Ba2ZnO3 (C2/c) by HSE06 => calculated band gap E_g 4.5 eV
HgNa4Tl3 (P-4m2, #115) by r2SCAN => calculated band gap E_g 0.0 eV
Ir3Nb4Ru (Pmmm, #47) by r2SCAN => calculated band gap E_g 0.0 eV
Ca2MoNbO6 (P2_1/c, #14) by HSE06 => calculated band gap E_g 1.8 eV
Bi3ScSr3 (C2/m, #12) by HSE06 => calculated band gap E_g 1.1 eV
C16H13NO3 (P-1) by HSE06 => calculated band gap E_g 2.6 eV
Ni2Rh6W (C2/m, #12) by HSE06 => calculated band gap E_g 0.0 eV
MgGa2Br4 (C2/m) by HSE06 => calculated band gap E_g 3.2 eV
Na2O7Pa2Pb (Imm2, #44) by HSE06 => calculated band gap E_g 4.9 eV
delta-lithium metaaluminate by HSE06 => calculated band gap E_g 8.1 eV
C19H13BrO (P-1, #2) by HSE06 => calculated band gap E_g 3.0 eV
NiCo2O6 (Cmce) by HSE06 => calculated band gap E_g 2.1 eV
TmCuSi (P63/mmc) by HSE06 (remark: 4f levels left out) => calculated band gap E_g 0.0 eV
Sc2Te4V (Cm, #8) by HSE06 => calculated band gap E_g 0.9 eV
FrO3Pd2 (R-3m, #166) by r2SCAN => calculated band gap E_g 0.8 eV
US2O9 (P-1) by HSE06 => calculated band gap E_g 4.7 eV
Ca2LaMn2O7 (Cmcm, #63) by HSE06 => calculated band gap E_g 0.0 eV
lanthanum(III) hypophosphite (La(H2PO2)3) (P-1, #2) by HSE06 => calculated band gap E_g 7.0 eV
MnPt2Rh5 (I4/mmm, #139) by r2SCAN => calculated band gap E_g 0.0 eV
CuZnMo2O8 (P1) by r2SCAN => calculated band gap E_g 1.0 eV
F2MgMn2O8P2 (P-1, #2) by r2SCAN+U => calculated band gap E_g 1.7 eV
BaO4RhSr (I4mm, #107) by HSE06 => calculated band gap E_g 0.0 eV
ClTe4W (P-1, #2) by r2SCAN+rVV10 => calculated band gap E_g 0.9 eV
RaSrSiS4 (P21/m) by r2SCAN+rVV10 => calculated band gap E_g 3.6 eV